{"compound": "adsorbate-free Au(111) surface", "system": "ordered monolayer of the phosphonic acid C2H7O3P (R-PO(OH)2 → RPO3H* + ½ H2, R = ethyl), 3.43 × 10¹⁴ molecules/cm², 1 per cell", "method": "BEEF-vdW on rev-vdW-DF2 geometries", "remark": "this kind of calculation missed its lab check; such changes were mostly too negative; without the herringbone reconstruction", "change in work function on coating [eV]": -0.62}
{"compound": "adsorbate-free Mo(110) surface", "system": "ordered monolayer of the alcohol C4H10O (R-OH → RO* + ½ H2, R = butyl), 4.77 × 10¹⁴ molecules/cm², 1 per cell", "method": "rev-vdW-DF2", "remark": "this kind of calculation missed its lab check; such changes were mostly too negative", "change in work function on coating [eV]": -2.12}
{"compound": "hydroxylated rutile SnO2(110), with 4.7 terminal OH and 4.7 bridging OH per nm²", "system": "ordered monolayer of the silanetriol C4H12O3Si (O-H* + R-Si(OH)3 → O-Si(OH)2R* + H2O, R = butyl), 3.11 × 10¹⁴ molecules/cm², 2 per cell", "method": "r2SCAN+rVV10 on rev-vdW-DF2 geometries", "remark": "this kind of calculation missed its lab check; sensitive to the slab's thickness; such changes were mostly too negative; the silanes aren't cross-linked; includes a rearrangement of the surface", "change in work function on coating (the step in the vacuum level, with no band bending) [eV]": 0.00}
{"compound": "clean NiAl(110) surface", "system": "ordered monolayer of the sulfonic acid C18H38O3S (R-SO3H → RSO3* + ½ H2, R = octadecyl), 3.46 × 10¹⁴ molecules/cm², 2 per cell", "method": "r2SCAN+rVV10 on rev-vdW-DF2 geometries", "remark": "this kind of calculation missed its lab check; such changes were mostly too negative", "change in work function on coating [eV]": -0.73}
{"compound": "clean rutile TiO2 (110) surface", "system": "ordered monolayer of the carboxylic acid C19H38O2 (R-COOH → RCOO* + H*, R = octadecyl, H* on a surface anion), 2.61 × 10¹⁴ molecules/cm², 1 per cell", "method": "r2SCAN+rVV10 on rev-vdW-DF2 geometries", "remark": "this kind of calculation missed its lab check; sensitive to the slab's thickness; such changes were mostly too negative", "change in work function on coating (the step in the vacuum level, with no band bending) [eV]": -1.47}
{"compound": "adsorbate-free Al(111) surface", "system": "ordered monolayer of the alkyne C8H6 (R-C≡CH → RCC* + ½ H2, R = phenyl), 4.15 × 10¹⁴ molecules/cm², 2 per cell", "method": "r2SCAN+rVV10 on rev-vdW-DF2 geometries", "remark": "this kind of calculation missed its lab check; such changes were mostly too negative; a thicker slab binds a little more weakly", "change in work function on coating [eV]": -0.94}
{"compound": "hydroxylated monoclinic ZrO2(-111), with 4.5 bridging OH per nm²", "system": "ordered monolayer of the aminosilane C16H37NSi (O-H* + R-SiMe2(NMe2) → O-SiMe2R* + HNMe2, R = dodecyl), 2.25 molecules per nm², 1 per cell", "method": "rev-vdW-DF2", "remark": "this kind of calculation missed its lab check; such changes were mostly too negative; includes a rearrangement of the surface", "change in work function on coating (the step in the vacuum level, with no band bending) [eV]": 0.13}
{"compound": "β-phase Si3N4(0001) (areal densities: OH 6.0 nm⁻², NH 6.0 nm⁻²)", "system": "ordered monolayer of the silanetriol C11H24O3Si (O-H* + R-Si(OH)3 → O-Si(OH)2R* + H2O, R = undec-10-enyl), 2 × 10¹⁴ molecules/cm², 1 per cell", "method": "r2SCAN+rVV10 on rev-vdW-DF2 geometries", "remark": "this kind of calculation missed its lab check; such changes were mostly too negative; the silanes aren't cross-linked", "change in work function on coating (the step in the vacuum level, with no band bending) [eV]": -0.36}
{"compound": "bare Rh(111)", "system": "ordered monolayer of the carboxylic acid C13H10O2 (R-COOH → RCOO* + ½ H2, R = biphenyl-4-yl), 4.02 molecules per nm², 2 per cell", "method": "BEEF-vdW on rev-vdW-DF2 geometries", "remark": "this kind of calculation missed its lab check; such changes were mostly too negative", "change in work function on coating [eV]": -1.57}
{"compound": "adsorbate-free Ni(111) surface", "system": "ordered monolayer of the phosphonic acid C10H6F17O3P (R-PO(OH)2 → RPO3H* + ½ H2, R = 1H,1H,2H,2H-perfluorodecyl), 2.75 × 10¹⁴ molecules/cm², 1 per cell", "method": "rev-vdW-DF2", "remark": "this kind of calculation missed its lab check; such changes were mostly too negative", "change in work function on coating [eV]": -0.03}
{"compound": "β-Ga2O3, clean (010) surface", "system": "ordered monolayer of the carboxylic acid C5H10O2 (R-COOH → RCOO* + H*, R = butyl, H* on a surface anion), 4.37 × 10¹⁴ molecules/cm², 3 per cell", "method": "BEEF-vdW on rev-vdW-DF2 geometries", "remark": "this kind of calculation missed its lab check; such changes were mostly too negative", "change in work function on coating (the step in the vacuum level, with no band bending) [eV]": -1.59}
{"compound": "pristine (10-10) surface of wurtzite ZnO", "system": "ordered monolayer of the amine C6H7N (R-NH2 → RNH2*, R = phenyl), 3.98 × 10¹⁴ molecules/cm², 2 per cell", "method": "BEEF-vdW on rev-vdW-DF2 geometries", "remark": "this kind of calculation missed its lab check; such changes were mostly too negative", "change in work function on coating (the step in the vacuum level, with no band bending) [eV]": -1.89}
{"compound": "adsorbate-free Cu(110) surface", "system": "ordered monolayer of the amine C6H7N (R-NH2 → RNH2*, R = phenyl), 4.46 × 10¹⁴ molecules/cm², 2 per cell", "method": "rev-vdW-DF2", "remark": "this kind of calculation missed its lab check; such changes were mostly too negative; a thicker slab binds a little more weakly", "change in work function on coating [eV]": -1.74}
{"compound": "adsorbate-free hexagonal-phase La2O3(0001)", "system": "ordered monolayer of the carboxylic acid C11H5F17O2 (R-COOH → RCOO* + H*, R = 1H,1H,2H,2H-perfluorodecyl, H* on a surface anion), 2.99 × 10¹⁴ molecules/cm², 2 per cell", "method": "r2SCAN+rVV10 on rev-vdW-DF2 geometries", "remark": "this kind of calculation missed its lab check; such changes were mostly too negative; includes a rearrangement of the surface", "change in work function on coating (the step in the vacuum level, with no band bending) [eV]": 0.01}
{"compound": "adsorbate-free Ru(10-10) surface", "system": "ordered monolayer of the carboxylic acid C9H18O2 (R-COOH → RCOO* + ½ H2, R = octyl), 4.36 × 10¹⁴ molecules/cm², 1 per cell", "method": "BEEF-vdW on rev-vdW-DF2 geometries", "remark": "this kind of calculation missed its lab check; such changes were mostly too negative", "change in work function on coating [eV]": -1.21}
{"compound": "adsorbate-free Ir(111) surface", "system": "ordered monolayer of the phosphonic acid C7H9O3P (R-PO(OH)2 → RPO3H* + ½ H2, R = benzyl), 5.24 × 10¹⁴ molecules/cm², 2 per cell", "method": "r2SCAN+rVV10 on rev-vdW-DF2 geometries", "remark": "this kind of calculation missed its lab check; such changes were mostly too negative", "change in work function on coating [eV]": -2.26}
{"compound": "bare CoSi2(111), ending in a Si-Co-Si trilayer", "system": "ordered monolayer of the amine C4H11N (R-NH2 → RNH2*, R = butyl), 5.47 × 10¹⁴ molecules/cm², 2 per cell", "method": "BEEF-vdW on rev-vdW-DF2 geometries", "remark": "this kind of calculation missed its lab check; such changes were mostly too negative; not every molecule is bonded to the surface", "change in work function on coating [eV]": -2.75}
{"compound": "clean GaN(10-10) surface", "system": "ordered monolayer of the carboxylic acid C12H24O2 (R-COOH → RCOO* + H*, R = undecyl, H* on a surface anion), 2.43 × 10¹⁴ molecules/cm², 2 per cell", "method": "BEEF-vdW on rev-vdW-DF2 geometries", "remark": "this kind of calculation missed its lab check; such changes were mostly too negative", "change in work function on coating (the step in the vacuum level, with no band bending) [eV]": -0.98}
{"compound": "clean MgO(100) surface", "system": "ordered monolayer of the phosphonic acid C12H27O3P (R-PO(OH)2 → RPO3H* + H*, R = dodecyl, H* on a surface anion), 4.55 × 10¹⁴ molecules/cm², 2 per cell", "method": "BEEF-vdW on rev-vdW-DF2 geometries", "remark": "this kind of calculation missed its lab check; such changes were mostly too negative; protons moved, so the layer isn't quite the equation's product; the molecules pull a cation off the surface, and may etch it", "change in work function on coating (the step in the vacuum level, with no band bending) [eV]": 0.18}
{"compound": "adsorbate-free Ta(110) surface", "system": "ordered monolayer of the alkyne C6H10 (R-C≡CH → RCC* + ½ H2, R = butyl), 4.35 × 10¹⁴ molecules/cm², 1 per cell", "method": "BEEF-vdW on rev-vdW-DF2 geometries", "remark": "this kind of calculation missed its lab check; such changes were mostly too negative", "change in work function on coating [eV]": -0.90}
{"compound": "α-quartz SiO2(0001) surface with a geminal silanol density of 9.7 nm⁻²", "system": "ordered monolayer of the silanetriol C11H27NO3Si (O-H* + R-Si(OH)3 → O-Si(OH)2R* + H2O, R = 11-aminoundecyl), 3.25 × 10¹⁴ molecules/cm², 2 per cell", "method": "BEEF-vdW on rev-vdW-DF2 geometries", "remark": "this kind of calculation missed its lab check; such changes were mostly too negative; the silanes aren't cross-linked", "change in work function on coating (the step in the vacuum level, with no band bending) [eV]": 0.35}
{"compound": "adsorbate-free W(110) surface", "system": "ordered monolayer of the phosphonic acid C6H2F5O3P (R-PO(OH)2 → RPO3H* + ½ H2, R = pentafluorophenyl), 3.54 × 10¹⁴ molecules/cm², 2 per cell", "method": "BEEF-vdW on rev-vdW-DF2 geometries", "remark": "this kind of calculation missed its lab check; such changes were mostly too negative", "change in work function on coating [eV]": -1.03}
{"compound": "clean TiC(100) surface", "system": "ordered monolayer of the thiol C18H38S (R-SH → RS* + ½ H2, R = octadecyl), 5.36 × 10¹⁴ molecules/cm², 1 per cell", "method": "r2SCAN+rVV10 on rev-vdW-DF2 geometries", "remark": "this kind of calculation missed its lab check; such changes were mostly too negative", "change in work function on coating [eV]": -2.22}
{"compound": "adsorbate-free α-Al2O3(1-102)", "system": "ordered monolayer of the sulfonic acid C12H26O3S (R-SO3H → RSO3* + H*, R = dodecyl, H* on a surface anion), 2.74 × 10¹⁴ molecules/cm², 2 per cell", "method": "rev-vdW-DF2", "remark": "this kind of calculation missed its lab check; such changes were mostly too negative", "change in work function on coating (the step in the vacuum level, with no band bending) [eV]": -0.73}
{"compound": "unmodified HfO2(001) in the monoclinic phase", "system": "ordered monolayer of the carboxylic acid C7HF5O2 (R-COOH → RCOO* + H*, R = pentafluorophenyl, H* on a surface anion), 3.79 × 10¹⁴ molecules/cm², 2 per cell", "method": "optB88-vdW on rev-vdW-DF2 geometries", "remark": "this kind of calculation missed its lab check; such changes were mostly too negative; the surface may rebuild to a lower form; includes a rearrangement of the surface", "change in work function on coating (the step in the vacuum level, with no band bending) [eV]": -0.84}
{"compound": "adsorbate-free Pt(111) surface", "system": "ordered monolayer of the sulfonic acid C10H5F17O3S (R-SO3H → RSO3* + ½ H2, R = 1H,1H,2H,2H-perfluorodecyl), 3 × 10¹⁴ molecules/cm², 1 per cell", "method": "optB88-vdW on rev-vdW-DF2 geometries", "remark": "this kind of calculation missed its lab check; such changes were mostly too negative; noisy by about 0.05 eV", "change in work function on coating [eV]": -0.18}
{"compound": "bare tetragonal SrTiO3(001), TiO2-ended", "system": "ordered monolayer of the amine C8H19N (R-NH2 → RNH2*, R = octyl), 3.3 × 10¹⁴ molecules/cm², 1 per cell", "method": "r2SCAN+rVV10 on rev-vdW-DF2 geometries", "remark": "this kind of calculation missed its lab check; such changes were mostly too negative", "change in work function on coating (the step in the vacuum level, with no band bending) [eV]": -2.14}
{"compound": "adsorbate-free Nb(110) surface", "system": "ordered monolayer of the carboxylic acid C5H10O2 (R-COOH → RCOO* + ½ H2, R = butyl), 4.34 × 10¹⁴ molecules/cm², 1 per cell", "method": "rev-vdW-DF2", "remark": "this kind of calculation missed its lab check; such changes were mostly too negative; a carboxylate has bent over, and binds through its carbon too", "change in work function on coating [eV]": -1.23}
{"compound": "bare Re(0001)", "system": "ordered monolayer of the phosphonic acid C12H27O3P (R-PO(OH)2 → RPO3H* + ½ H2, R = dodecyl), 3.81 molecules per nm², 1 per cell", "method": "optB88-vdW on rev-vdW-DF2 geometries", "remark": "this kind of calculation missed its lab check; such changes were mostly too negative; noisy by about 0.05 eV", "change in work function on coating [eV]": -2.34}
{"compound": "clean AlN(10-10) surface", "system": "ordered monolayer of the phosphonic acid C4H11O3P (R-PO(OH)2 → RPO3H* + H*, R = butyl, H* on a surface anion), 2.59 × 10¹⁴ molecules/cm², 2 per cell", "method": "rev-vdW-DF2", "remark": "this kind of calculation missed its lab check; such changes were mostly too negative; protons moved, so the layer isn't quite the equation's product", "change in work function on coating (the step in the vacuum level, with no band bending) [eV]": 0.93}
{"compound": "bare RuO2(110)", "system": "ordered monolayer of the amine C12H27N (R-NH2 → RNH2*, R = dodecyl), 2.55 molecules per nm², 1 per cell", "method": "rev-vdW-DF2", "remark": "this kind of calculation missed its lab check; r2SCAN+rVV10's magnetism here may be an artefact; such changes were mostly too negative; without spin, though the layer may be magnetic", "change in work function on coating [eV]": -1.81}
{"compound": "clean TiN(100) surface", "system": "ordered monolayer of the carboxylic acid C7HF5O2 (R-COOH → RCOO* + ½ H2, R = pentafluorophenyl), 3.2 × 10¹⁴ molecules/cm², 2 per cell", "method": "optB88-vdW on rev-vdW-DF2 geometries", "remark": "this kind of calculation missed its lab check; such changes were mostly too negative; noisy by about 0.05 eV", "change in work function on coating [eV]": 1.34}